DFT results

r²SCAN run on uranium nickel germanide (UNi2Ge2) (I4/mmm), (101) slab, outermost layer half a layer of U, subsurface Ni finished: tensile surface stress averaged over directions = 0.4 N/m
r²SCAN run on β-brass (ZnCu) (Pm-3m), (100) slab, outermost layer half a layer of Zn, subsurface Cu finished: tensile surface stress averaged over directions = 2.2 N/m
r²SCAN+rVV10 run on lanthanum antimonide (La5Sb3) (P6_3/mcm), (10-11) slab, outermost layer half a layer of La, subsurface Sb, La, LaSb, La, Sb, 2 La and Sb finished: tensile surface stress averaged over directions = 0.8 N/m
r²SCAN run on Li2Sn(OH)6 (P21/c), (001) surface, ending in H over O finished: tensile surface stress averaged over directions = 0.2 N/m
r²SCAN run on SrCu9Sn4 (I4/mcm), (110) surface, ending in half a plane of Sr over Sn finished: tensile surface stress averaged over directions = 0.5 N/m
r²SCAN run on (10-10) intermetallic PdAuBi2 surface (P-3m1), outermost layer Bi, subsurface PdAu finished: tensile surface stress averaged over directions = 0.6 N/m
r²SCAN run on scandium gold germanide (ScAuGe) (P6_3mc), (10-10) slab, outermost layer AuGe, subsurface 2 Sc finished: tensile surface stress averaged over directions = 2.3 N/m
r²SCAN+rVV10 run on (110) TlCs4SbCl12 surface (I4_1/amd), outermost layer half a layer of Cl, subsurface 2 Cl, 2 Cs, TlSbCl4, 2 Cs, 2 Cl and 4 Cl finished: tensile surface stress averaged over directions = 0.0 N/m
r²SCAN run on (001) intermetallic YMgAu4 surface (C2/m), outermost layer half a layer of Mg, subsurface Au finished: tensile surface stress averaged over directions = 0.7 N/m
r²SCAN+rVV10 run on rock-salt PbSe (Fm-3m), (111) surface, ending in half a plane of Pb over Se finished: tensile surface stress averaged over directions = 0.3 N/m
r²SCAN run on (100) NiSbF surface (Pmmn), outermost layer NiSbF, subsurface NiSbF finished: tensile surface stress averaged over directions = -1.2 N/m
r²SCAN run on (001) TiAsSe surface (Immm), outermost layer Se, subsurface Ti finished: tensile surface stress averaged over directions = 0.9 N/m
r²SCAN run on calcium ruthenium arsenide (CaRu2As2) (I4/mmm), (101) slab, outermost layer As, subsurface Ru finished: tensile surface stress averaged over directions = 1.3 N/m
r²SCAN run on calcium nickel germanide (CaNiGe2) (Cmcm), (100) slab, outermost layer CaNiGe2, subsurface CaNiGe2 finished: tensile surface stress averaged over directions = 0.9 N/m
r²SCAN run on (010) intermetallic Y3Ag2Al3 surface (Cmcm), outermost layer 2 Y, subsurface 2 Al finished: tensile surface stress averaged over directions = 0.4 N/m
r²SCAN run on (110) intermetallic Ca5Au3 surface (I4/mcm), outermost layer half a layer of Ca4Au2, subsurface Au finished: tensile surface stress averaged over directions = 0.4 N/m